First-principles data

[PBE0] AlN, N-site S (remark: at or just beyond a band edge in HSE06): acceptor ionization energy (0/-1) = 6.09 eV, (0/-1) defect level below the bottom of the conduction band = 0.24 eV
[HSE] ordered Ga0.5Al0.5Sb (R3m, rhombohedral), Al-site Si: (+1/0) defect level above the top of the valence band = 1.05 eV, donor ionization energy (+1/0) = 0.00 eV
[r²SCAN] Na2O2(10-11) surface (P-62m, hexagonal), half a layer of Na termination above Na and O, from the bulk band edges: CBM depth below vacuum = 0.4 eV
[r2SCAN with HSE06 band edges] ZnGa2Se4 (P-42m, tetragonal), Zn-site vacancy, growth conditions giving the lowest defect formation energy: formation energy at the VBM for charge state +2 = 0.15 eV, formation energy at the VBM for charge state +1 = 0.56 eV, formation energy at the VBM for charge state 0 = 1.16 eV, formation energy at the VBM for charge state -1 = 1.88 eV, formation energy at the VBM for charge state -2 = 3.31 eV